Calculated properties

reaction in which the OH⁻ anion, accompanied by the N(CH3)4⁺ cation, splits the Si–C bond of Si(OSiH3)2(OH)–CH3 (a cluster model of a low-permittivity organosilicate) in water, microsolvated by 3 additional H2O, c(preassociated etchant) = 1 mol/L, associative path
functional: r2SCAN-D4/SMD//B3LYP-D4
remark: this method missed its lab check
ΔGRC relative to isolated reactants (T = 25 °C): -19.8 kJ/mol
G(TS1) − G(separated reactants) for Si–O formation at 25 °C: 50.2 kJ/mol
Gibbs free energy of the intermediate (adduct) relative to the separated reactants at 25 °C: 27.3 kJ/mol
ΔG of TS2 vs. separated reactants (Si–C cleavage + H transfer, 25 °C): 121.7 kJ/mol
ΔG of the product complex vs. separated reactants (25 °C): -106.9 kJ/mol